| Formula | System | Method | Remark | Result |
|---|---|---|---|---|
| splitting of SiF₃-H at the Si-H bond by F⁻ under aqueous conditions | 3 additional explicit H₂O, etchant at 1 mol L⁻¹, associative reaction path | ωB97M-V/SMD//B3LYP-D4 | this method missed its lab check | reactant complex (RC) electronic energy relative to infinitely separated reactants -19.6 kJ/mol; first-intermediate (adduct) electronic energy relative to the free reactants -99.4 kJ/mol; electronic energy of transition state 2, where the silicon–oxygen bond forms, relative to infinitely separated reactants -84.9 kJ/mol; electronic energy of the second intermediate (adduct) relative to the isolated reactants -99.2 kJ/mol; electronic energy of the third transition state relative to the separated reactants (Si-H breaks and 3 H transfers) -29.1 kJ/mol; E_el(product complex) − E_el(separated reactants) -161.3 kJ/mol |
| reaction tmm* → CH2C(CH)CH2* + H* on Si-terminated tetragonal WSi2(112) | tmm: trimethylenemethane | rev-vdW-DF2 | not checked against measurements | Δ_rE for separately adsorbed species 0.12 eV |
| gaseous TiCl2(NH2)2 | name: diamidodichlorotitanium | B2GP-PLYP-D3(BJ)//ωB97X-D3(BJ) | not checked against measurements; spin-contaminated | first adiabatic ionization energy 9.18 eV |
| isolated Mg⁰–Cl⁰ atom pair | lowest-lying state found, measured from the free-atom dissociation limit | scalar-relativistic MP2 | not checked against measurements | interaction energy ΔE_int at 0.125 Å 10369.7 eV; interaction energy ΔE_int at 0.15 Å 7615.6 eV; interaction energy ΔE_int at 0.2 Å 4442.4 eV; interaction energy ΔE_int at 0.25 Å 2790.7 eV; interaction energy ΔE_int at 0.3 Å 1872.1 eV; interaction energy ΔE_int at 0.35 Å 1331.6 eV |
| a-In–Ga–Zn–O with cation ratio In:Ga:Zn = 1:2:1 | O atom (neighbours Ga at 1.85 Å (which has 4 O), Ga at 1.97 Å (5 O), In at 2.10 Å (5 O)), non-defective cell, melt-quench realization 2, spectrum broadened by 1 eV, photon energies calibrated using the experimental ZnO peak | r²SCAN with a full core hole | such values missed their lab check; a learned potential made the glass | onset energy of the oxygen K-edge NEXAFS spectrum at the 0.25 Mb level 532.50 eV; absorption-weighted mean photon energy ⟨E⟩ at the O K edge from 528 to 548 eV 538.42 eV; energy position of peak 1 of 2 in the O K-edge X-ray absorption near-edge structure 533.8 eV; photon energy of O K-edge absorption peak 2 of 2 536.5 eV |
| a-In–Ga–Zn–O with cation ratio In:Ga:Zn = 1:1:2 | Zn atom (neighbours O at 2.00, 2.07, 2.09 and 2.15 Å; H at 1.66 Å; nearest metal Zn at 2.85 Å; 1.66 Å from the defect) at interstitial H (charge -1; as H on metal; nearest metals Zn at 1.7 Å, Zn at 1.7 Å, Ga at 2.5 Å, Zn at 3.0 Å and Ga at 3.2 Å) | r²SCAN ΔSCF | not checked against measurements; a learned potential made the glass; usually not the lowest form at this charge; without the cell's charged background, about 0.2 eV higher per unit of positive charge | XPS chemical shift ΔE_b of the Zn 2p level relative to its mean in the defect-free film -0.08 eV |
| amorphous Si₃N₄ with 4.3×10¹⁴ cm⁻² NH₂ and 4.3×10¹⁴ cm⁻² NH | reaction Mo(CO)6 → Mo(CO)5* + CO at a full inhibitor layer of 2,2,6,6-tetramethyl-3,5-heptanedione (enol) (bound by Hthd + NH2* → C11H19O2* + NH3; 1.7 per nm²), 1.16 nm² surface unit cell, gas-phase pressure of 10 Pa | transition-state theory on r²SCAN+rVV10 | not checked against measurements; from a constrained structure, not a true saddle; its edge-sharing tetrahedra may be unusually reactive; one patch of a glass that a learned potential made; the slab has a lower form; with estimated vibrations | lg(A/s⁻¹) for the forward reaction of the adsorbed reactant, T = 250 °C 12.2; log10 of the rate constant from the adsorbed state in s⁻¹ at 250 °C -40.9 |
| a free-standing (112) film of 8 cation layers cut from tetragonal (P42/nmc) Hf0.5Zr0.5O2 | indexed on a 3.6 × 3.6 × 5.2 Å cell, Hf and Zr in alternate planes, with 4 H2O taken up on each face per 37 Å² cell | r²SCAN on r²SCAN+rVV10 geometries | not checked against measurements; it may have no barrier to the lower form; sensitive to the arrangement of H; only metastable | absolute vacuum-level difference between the two surfaces 0.00 eV |
| surface reaction BO(ads) → B(ads) + O(ads) on Al-terminated θ-CuAl₂(001) | - | harmonic transition-state theory on RPBE//rev-vdW-DF2 | - | log₁₀ of the forward rate constant k_f (s⁻¹) at 200 °C 4.5; log₁₀ of the forward rate constant k_f (s⁻¹) at 300 °C 5.9; log₁₀ of the forward rate constant k_f (s⁻¹) at 400 °C 6.9; 300 °C reverse rate constant per site at unit coverages, log10(k/s⁻¹) -0.3 |
| free-standing h-BN monolayer with one B vacancy, the 3 atoms bordering it swapped for O, plus one Mn adatom | - | HSE06+rVV10 on r²SCAN+rVV10 geometries | the same calculation in r2SCAN+rVV10 missed its lab check | E_ads at the most favorable site, referenced to the isolated atom, positive for binding 0.17 eV; transition-state energy for penetration relative to the free atom 3.14 eV; energy change from an adatom on the pristine sheet to the most stable site 0.01 eV; E_TS for penetration vs. adatom on the pristine sheet 3.32 eV |
| P in place of one Si atom in the top plane of the Si/Ti-terminated C54-TiSi2(131) surface | axes a < b < c | RPBE on rescaled rev-vdW-DF2 geometries | the same calculation in rev-vdW-DF2 missed its lab check on pure metals | ΔE for host + PH₃(g) → host with P in place of one Si + 3/2 H₂(g) + Si(s) -0.73 eV; E_seg (vs. equivalent site 4.6 Å deep, negative when this site is preferred) -0.48 eV |
| Ruddlesden-Popper-type Sr₅Ti₄O₁₃ | (001) film at -2% biaxial strain, space group Ccce | r²SCAN+rVV10 | not checked against measurements | effective number of neighbours coordinating titanium 5.9; maximum atomic displacement of Ti relative to its ideal position 0.05 Å; maximum atomic displacement of O relative to its ideal position 0.24 Å |
| an adatom of Br on free-standing monolayer 2H-WS2 | - | r²SCAN+rVV10 with spin–orbit coupling | such values missed their lab check | (+/0) thermodynamic transition level above the valence band edge -0.31 eV; (+/0) thermodynamic transition level below the conduction band edge 2.02 eV; vacuum-aligned ε(+1/0) -6.03 eV; (0/−) thermodynamic transition level above the valence band edge 1.00 eV; (0/−) thermodynamic transition level below the conduction band edge 0.71 eV; vacuum-aligned ε(0/-1) -4.73 eV |
| corundum-type Ga₂O₃ | C replacing O | DD-RSH-CAM | a further charge may be stable | highest thermodynamically stable charge state 4 e; lowest stable defect charge state -2 e |
| anatase TiO2 with 1 In for Ti and 1 F for O in 8 formula units | lowest arrangement found, stress-free, space group Cmm2, the ideal anatase cell's axes a ≤ b | r²SCAN+rVV10 | not checked against measurements; includes local shifts around the defects | average polar displacement of Ti along a 0.000 Å; mean Ti polar displacement along the b axis 0.000 Å; site-averaged Ti polar displacement δ_c 0.047 Å; P_ionic from formal oxidation states 4.9 μC/cm² |
| clean W(110) | reaction [C4H7O]* + Mo(PhEt)2 → [C4H7O]Mo(PhEt)* + PhEt (Mo(PhEt)2 = bis(ethylbenzene)molybdenum) at a full inhibitor layer of butanal (bound by butanal → C4H7O* + ½ H2; 4.0 per nm²), surface cell area 1.48 nm² | optB88-vdW//r²SCAN+rVV10 | not checked against measurements; the separated products may be too high | ΔE, separated reactants → separated products 1.23 eV |